Computed values

formula & system & method & remark & ¹¹⁵In nuclear quadrupole coupling constant (C_Q) [MHz] \\
\hline
melt-quenched amorphous InGaZnO4 (quench rate 270 K/ps) & In atom (bonded to 6 O; 2.33 Å from the defect) at an O vacancy holding two H (charge +2; as one H on metal and a hydroxyl; the missing O was bonded to 1 In, 1 Ga and 2 Zn; nearest metals Ga at 1.8 Å, Zn at 2.1 Å, In at 2.3 Å, Zn at 2.5 Å and Zn at 3.3 Å) & LAK on r2SCAN geometries & such values missed their lab check, which had only other elements; a learned potential made the glass & 187 \\